Calculated properties

formula & space group & case & method & remark & result \\
\hline
Ti2HfN3 & P-3m1 & - & LDA & - & density of states within about 0.4 eV of the Fermi level 0.375 states/eV per atom \\
VMnO4 & Cmmm & Ti_V, 25% Ti doping & GGA-PBEsol & doubtful & density of states within about 0.4 eV of the Fermi level 0.359 states/eV per atom; spin polarisation near the Fermi level -12.03 % \\
Mo7WN8 & Pmm2 & Ta_Mo (site 3 of 5), 1/14 substitution & r²SCAN & - & density of states within about 0.4 eV of the Fermi level 0.358 states/eV per atom \\
Si2CGe & Pmm2 & - & PBEsol+D3 & - & density of states within about 0.4 eV of the Fermi level 0.107 states/eV per atom \\
Ru2Sc & P6_3/mmc & v_Ru (q = 0) (site 2 of 2), periodic cell with 36 atoms & r²SCAN & - & density of states within about 0.4 eV of the Fermi level 0.990 states/eV per atom \\
PbSiGe2 & R3m & v_Pb (q = 0), periodic cell with 28 atoms & GGA-PBE & - & density of states within about 0.4 eV of the Fermi level 0.293 states/eV per atom \\
TiTa2MoSi8 & Pmm2 & - & WC & - & density of states within about 0.4 eV of the Fermi level 0.452 states/eV per atom \\
Hf4CN3 & C2/m & - & r²SCAN & - & density of states within about 0.4 eV of the Fermi level 0.246 states/eV per atom \\